{"compound": "NiSi2", "space_group": "Fm-3m", "system": "-1.5% biaxial strain in the (001) plane", "method": "AM05", "density of states within about 0.2 eV of the Fermi energy [states/eV per atom]": 0.293, "Fermi velocity averaged over the Fermi surface [10⁵ m/s]": 6.406, "total energy per atom referenced to zero strain [meV/atom]": 2.865, "direction-averaged in-plane stress σip (positive for tension) [GPa]": -2.541}